First-principles data

Q: What does r2SCAN give for Hf12Li3MgN16 (Immm)?
A: The width of the clear window above the lowest plasmon is 0.46 eV, the width of the hyperbolic range of photon energy is 0.36 eV, the chroma C* is 43, the lightness L* is 51, the redness a* is 43 and the yellowness b* is 1.

Task: estimate the r2SCAN result for F2MgO2Sn (Pmmm).
Answer: formation energy -2.75 eV/atom